Within HSE06@PBE, CuPt-ordered AsGa₂P (112̄0) in R3m, no. 160 (slab thickness = 5.9 Å) is found to have an electron affinity of 4.69 eV.
Within HSE06 hybrid DFT, a 2D sheet of trigonal SSeW in P3̄m1, no. 164 (4-layer) is found to have an electron affinity of 4.21 eV.
A 2D sheet of trigonal platinum disulfide in P3̄m1, no. 164 (2-layer) was studied in GGA-PBE, where its electron affinity equals 4.74 eV.
orthorhombic GeO₄Si (010) in Cmmm, no. 65 (slab thickness = 12.4 Å) was studied in GGA-PBEsol, where its electron affinity equals 5.75 eV.
A 2D sheet of rhombohedral BiSbSe₂Te in R3m, no. 160 (number of layers: 1) was studied in HSE06 hybrid DFT (remark: doubtful), where its electron affinity equals 4.67 eV.
Within GGA-PBE, trigonal MgO₂Zn (112̄0) in P3m1, no. 156 (slab thickness = 6.6 Å) is found to have an electron affinity of 3.67 eV.
rhombohedral AgBrGaN (112̄0) in R3m, no. 160 (slab thickness = 6.7 Å) was studied in HSE06 hybrid DFT, where its electron affinity equals 4.49 eV.
Within HSE06@PBE, Nb substituting for Mo in a sheet of ZrMo2O8 (25% Nb) (remark: doubtful) is found to have an electron affinity of 7.61 eV.
Within GGA-PBEsol, rhombohedral GeSiSn₂ (112̄0) in R3m, no. 160 (6.4 Å film with H-terminated surfaces) is found to have an electron affinity of 3.70 eV.
Within DFT-LDA, a sheet of InTaS2Se2 in Pm (1 layer) (remark: doubtful) is found to have an electron affinity of 5.59 eV.
rhombohedral GaInMgO₄ (112̄0) in R3m, no. 160 (slab thickness = 6.7 Å) was studied in GGA-PBEsol, where its electron affinity equals 4.32 eV.
A 2D sheet of magnesium titanate was studied in GGA-PBEsol, where its electron affinity equals 1.67 eV.